{"compound": "Na2TlPt3Ir3B7N7Te12", "space_group": "P3", "method": "r2SCAN+rVV10", "volume [Å^3/atom]": 20.8}
{"compound": "hexagonal Ti₃Ir₂AlB₄", "space_group": "P6₃/mmc", "system": "(101̄4) surface plane", "method": "DFT (r2SCAN)", "E_vac − EF [eV]": 4.27}
{"compound": "tetragonal CdCoS₂", "space_group": "I4̄2d", "method": "r2SCAN+rVV10", "E_form [eV/atom]": -0.62}
{"compound": "triclinic Ca₅Zn₇Mo₆O₃₀", "space_group": "P1̄", "method": "DFT (r2SCAN)", "net magnetization [μB per atom]": 0.00}
{"compound": "orthorhombic In₂AlAs₃", "space_group": "C222₁", "method": "DD-RSH-CAM with spin-orbit coupling", "computed DD-RSH-CAM Eg(min. direct) − Eg(fundamental) [eV]": 0.00}
{"compound": "K3InSb2", "space_group": "P21/c", "method": "r2SCAN+rVV10", "modulus of rigidity (G) [GPa]": 12, "Young's modulus of elasticity [GPa]": 31}
{"compound": "hexagonal Hf₅Pd₃", "space_group": "P6₃/mcm", "system": "(101̄1) surface plane", "method": "DFT (r2SCAN)", "remark": "perhaps lowered by a distortion", "specific surface energy [J m-2]": 1.75}
{"compound": "Sc2Mg2Ag", "space_group": "I4/mmm", "method": "r2SCAN+rVV10", "net magnetization [μB per atom]": 0.00}
{"compound": "cubic NbRh₂Zn", "space_group": "Fm3̄m", "method": "DFT (r2SCAN)", "net magnetization [μB per atom]": 0.00}
{"compound": "cubic Pb₂RhTaO₆", "space_group": "Fm3̄m", "method": "DFT (r2SCAN)", "crystal density [g/cc]": 10.32, "energy above the lowest-energy combination of other phases [meV atom⁻¹]": 69, "E_coh per atom [eV/atom]": 5.42}
{"compound": "cubic VMo₃C₃", "space_group": "Pm3̄m", "system": "(100) surface plane", "method": "DFT (r2SCAN)", "Ead (intact H₂O, r2SCAN) [eV]": -0.65}
{"compound": "tetragonal La₂NiRuGe₂", "space_group": "P4̄m2", "method": "DFT (r2SCAN)", "compression modulus [GPa]": 65}